Compound; Space group; System; Theory; Remark; Result
the reaction MoO(OH)Cl2* → MoO2Cl2* + H* on Si-terminated hexagonal MoSi2(10-11); -; -; harmonic transition-state theory on RPBE//rev-vdW-DF2; -; "lg(k_fwd/s⁻¹) at 200 °C 6.7; lg(k_fwd/s⁻¹) at 300 °C 7.8; lg(k_fwd/s⁻¹) at 400 °C 8.5; log10(k_rev/s⁻¹) at 300 °C, per site at unit coverages 1.5"
amorphous In-Ga-Zn oxide (In:Ga:Zn = 1:3:6); -; O atom (bonded to 1 In, 1 Ga and 2 Zn at 1.93 to 2.12 Å), defect-free, quenched sample 4; DFT (r2SCAN); "such values missed their lab check; a learned potential made the glass"; "¹⁷O quadrupolar coupling constant C_Q -1.71 MHz; asymmetry parameter of the nuclear quadrupole interaction 0.38"
ordered In0.75Al0.25As; P-43m; silicon substitutional on arsenic, ordered alloy, chemical potentials referenced to the elemental phases; r2SCAN+rVV10 with HSE06 band edges; not checked against measurements; "defect formation energy at mid-gap 1.78 eV; defect charge state q (EF at midgap) -1 e"
Ta(CH3)3Cl2* on Si-terminated TaSi2(10-12); -; -; rev-vdW-DF2; this method missed its lab check on binding energies; "Gibbs free energy change on adsorption (harmonic) at 200 °C and 10 Pa 0.52 eV; Gibbs free energy change on adsorption (harmonic) at 300 °C and 10 Pa 0.87 eV; Gibbs free energy change on adsorption (harmonic) at 400 °C and 10 Pa 1.22 eV"
gas-phase reaction Hf(OiPr)4 + H2S → Hf(OiPr)3(SH) + iPrOH; -; -; PBE0-D3(BJ); -; "size of the imaginary frequency along the reaction coordinate at the transition state 764 cm^-1; d(S-H) of the breaking bond in the transition state 1.561 Å; d(Hf-O) of the breaking bond in the transition state 2.075 Å; forming O-H bond length in the transition state 1.288 Å; forming Hf-S bond length in the transition state 2.926 Å"
densified glassy SiO2; -; one HF molecule, at the TS, bottleneck of one cell, ring = 10 Si + 10 O, d(bottleneck center–nearest atom) = 1.9 Å in the unperturbed host, guest–host d_min = 1.55 Å for H···O; r2SCAN+rVV10; "the glass is a bond-switching model; a lower path may be missing"; "net Bader charge on the molecule -0.05 e; molecular bond distance d_mol 0.963 Å; maximum displacement d_max of any glass atom 0.52 Å; E_strain (glass) 0.56 eV"
SiCl4(ads) → SiCl3(ads) + Cl(ads) on the W(110) surface; -; -; harmonic transition-state theory on r2SCAN+rVV10//rev-vdW-DF2; "the same calculation in rev-vdW-DF2 missed its lab check on barriers; the saddle is mainly another motion than the bond's breaking"; "lg(k_fwd/s⁻¹) at 200 °C 11.6; lg(k_fwd/s⁻¹) at 300 °C 11.7; lg(k_fwd/s⁻¹) at 400 °C 11.8; log10(k_rev/s⁻¹) at 300 °C, per site at unit coverages -12.7; log10 of the reactive sticking probability at 300 °C 0.0"
nickel monosilicide; Pnma; vacancy-assisted palladium migration, Si sublattice, paired with V_Si, lattice parameters b < a < c; DFT (r2SCAN); -; "Bader charge on Pd at the saddle point -0.58 e; Pd magnetic moment at the saddle point 0.0 Bohr magnetons; relaxation volume at the saddle point 3.6 Å3; minimum Pd-Si distance at the transition state 2.23 Å; minimum Pd-Ni distance at the transition state 2.46 Å"